Calculated properties

Within G0W0@ωB97X-D3(BJ)//ωB97X-D3(BJ), gaseous BMe2(SiMe3) (name: dimethyl(trimethylsilyl)borane) (remark: not checked against measurements) is found to have a BE of occupied level 10 (levels counted from the highest, degeneracies grouped) of 21.9 eV and a BE of occupied level 11 (levels counted from the highest, degeneracies grouped) of 22.8 eV.
Within G0W0@ωB97X-D3(BJ)//ωB97X-D3(BJ), gaseous GeH3(tBu) (name: (tert-butyl)germane) (remark: not checked against measurements) is found to have a BE of occupied level 10 (levels counted from the highest, degeneracies grouped) of 22.4 eV and a BE of occupied level 11 (levels counted from the highest, degeneracies grouped) of 25.4 eV.